First-principles data

- NiSi2 in Fm-3m, dissolved Ga, rich limits set by the pure elements or spontaneous vacancies, ignoring other compounds: PBEsol on r²SCAN geometries (remark: the same calculation in r2SCAN missed its lab check; this route is in doubt) activation energy for Si-vacancy-mediated diffusion at equilibrium under Ni-rich conditions, referenced to the most stable site 1.35 eV, activation energy for Si-vacancy-mediated diffusion at equilibrium under Si-rich conditions, referenced to the most stable site 2.02 eV
- CHOH adsorbate on Ru(0001) with an existing adlayer of 1.9 C5H4Me per nm², 1.59 nm² cell: optB88-vdW//rev-vdW-DF2 (remark: the same calculation in rev-vdW-DF2 missed its lab check on clean surfaces; an adsorbed state may be short-lived) ΔE$_{f}$ (vs. CH$_{4}$(g), H$_{2}$O(g), H$_{2}$(g)) 1.21 eV
- vacant N site near the interface of Si$_{3}$N$_{4}$ on both polar faces of GaN, 6.0 Å into the GaN from interface 2, the N face, (000-1), of GaN against Si3N4, at a site bonded to 4 Ga: TASK (remark: one site in one model; a metastable level in HSE06; the same calculation in HSE06 missed its lab check) defect transition level (+3/+2) above E$_{V}$ of GaN 0.00 eV
- a stack of α-In2Se3 (fourfold side up), α-In2Se3 (fourfold side down) and α-In2Se3 (fourfold side down) (bottom to top) in AcBbA CaAbC BcCaB stacking, sites lettered from the bottom, anions in capitals: DFT-LDA (remark: not checked against measurements; rough, as the gap is nearly or fully closed) change in average atomic-site electrostatic potential from layer 1 to layer 2 (numbered from the bottom up) 176.4 mV, change in average atomic-site electrostatic potential from layer 2 to layer 3 (numbered from the bottom up) -872.9 mV
- diamond-cubic Ge in Fd-3m, Pd on Ge's site, net spin 0 μB at charge 0 and 1 μB at charge -1: DD-r²SCAN + one-dimensional multiphonon theory with HSE06 coupling (remark: the spin is unsure; from an extrapolated curve; other routes probably dominate; such values missed their lab check badly, and real capture can be far faster) direct non-radiative multiphonon capture cross-section for holes at 300 K, defect initially in charge state -1 5.2e-19 cm²
- zinc telluride (ZnTe) in F$\bar{4}$3m, Br$_{Te}$: HSE06 hybrid DFT (remark: this charge state isn't settled) nearest-neighbour Br–Zn distance, charge state -1 2.51 Å, off-center displacement of Br (charge state -1) 0.79 Å
- Ga vacancy decorated with H near the interface of a pseudomorphic Al$_{0.25}$Ga$_{0.75}$N layer on GaN(0001), 4.2 Å into the Al0.25Ga0.75N from interface 1, the Ga face, (0001), of GaN against Al0.25Ga0.75N: TASK (remark: one site in one model; one charge is only metastable; the defect moves or rebonds away from this site; a broken-symmetry spin state; the same calculation in HSE06 missed its lab check) defect transition level (+4/+1) above E$_{V}$ of GaN -0.19 eV, defect transition level (+2/+1) above E$_{V}$ of GaN -1.42 eV
- h-BN in P63/mmc, C on N's site next to interstitial H, at the measured lattice, charge 0, atom: C with 1 H at 1.11 Å and 3 B at 1.52 Å, part of the defect: PBEsol ΔSCF on r²SCAN geometries (remark: such values missed their lab check) C 1s BE shift referenced to the carbon-on-nitrogen defect with charge -1 2.85 eV